O vacancy with added F near the interface of orthorhombic HfO<sub>2</sub>(100) on amorphous SiO<sub>2</sub>, in o-HfO<sub>2</sub>, 0.7 Å away from interface 1 / HSE06 (remark: one site in one model; not checked against measurements) / binding energy (positive if bound) relative to interstitial F 4.6 Å into the orthorhombic HfO2 (Fermi level at the CBM of orthorhombic HfO2) 1.06 eV